DFT results

| crystal | symmetry | system | functional | c-axis resistivity–mean free path product [10⁻¹⁶ Ω m²] |
|---|---|---|---|---|
| Pd3GeSi2 | P4/mmm | - | DFT (PBEsol) | 12.10 |
| trigonal Sc2Pt3Zn | No. 164 | - | DFT (r2SCAN) | 10.28 |
| tetragonal CaAg3Ge | No. 99 | constrained to the CaPd3Ge lattice | DFT (PBEsol) | 13.03 |
| rhombohedral CdAg | No. 166 | - | DFT (r2SCAN) | 9.521 |
| hexagonal TiIrPt | No. 194 | - | DFT (r2SCAN) | 9.748 |
| tetragonal BaPdRhGe2 | No. 119 | - | DFT (r2SCAN) | 32.17 |
| tetragonal CaPdAuP2 | No. 119 | - | DFT (r2SCAN) | 17.02 |
| tetragonal Ru3InSi2 | No. 123 | - | DFT (r2SCAN) | 17.11 |
| hexagonal PtPd5 | No. 187 | constrained to the PtAg5 lattice | DFT (PBEsol) | 7.327 |
| tetragonal Zn2AgGa | No. 123 | - | DFT (r2SCAN) | 8.993 |
| Pd2Au2Sn | I4/mmm | on the lattice of Pd2Au2Al | DFT (r2SCAN) | 11.83 |
| tetragonal CuPdP | No. 129 | - | DFT (r2SCAN) | 11.05 |
| tetragonal MoAlC | No. 129 | constrained to the NbAlC lattice | DFT (PBEsol) | 44.02 |
| trigonal SrMgCu2Ga2 | No. 164 | constrained to the SrMgAu2Ga2 lattice | DFT (r2SCAN) | 69.48 |
| tetragonal Sc3Pt2Ga | No. 123 | - | DFT (r2SCAN) | 24.59 |
| CaAu3B | P-6m2 | - | DFT (PBEsol) | 7.467 |
| tetragonal SrRhIrGe2 | No. 119 | - | DFT (r2SCAN) | 16.42 |
| tetragonal ZrAlC | No. 129 | - | DFT (PBEsol) | 15.31 |
| hexagonal Mg5Cu | No. 189 | - | DFT (r2SCAN) | 12.36 |
| hexagonal NbPtSi | No. 186 | - | DFT (r2SCAN) | 18.16 |
| rhombohedral Sr2Zn3Ge | No. 166 | - | DFT (r2SCAN) | 9.528 |
| rhombohedral Sr2RuGa | No. 160 | - | DFT (r2SCAN) | 19.72 |
| tetragonal CuAu2InSb2 | No. 115 | constrained to the AgAu2InSb2 lattice | DFT (r2SCAN) | 19.55 |
| rhombohedral Mg5Ag | No. 155 | constrained to the Mg5In lattice | DFT (r2SCAN) | 12.11 |
| tetragonal CaRu2GeP | No. 107 | - | DFT (r2SCAN) | 11.77 |
| trigonal LaPt2AgSi2 | No. 164 | - | DFT (r2SCAN) | 26.12 |
| rhombohedral Cu5Sn | No. 155 | - | DFT (PBEsol) | 11.51 |
| BaAuInGe2 | I-4m2 | - | DFT (r2SCAN) | 39.27 |
| tetragonal BaMgPt2Si | No. 119 | - | DFT (r2SCAN) | 26.41 |
| tetragonal Mg5Y | No. 123 | - | DFT (r2SCAN) | 22.36 |
| Ca4CuZn | P4/mmm | on the lattice of Ca4AuZn | DFT (r2SCAN) | 13.82 |
| CuInSn | P4/nmm | - | DFT (r2SCAN) | 11.43 |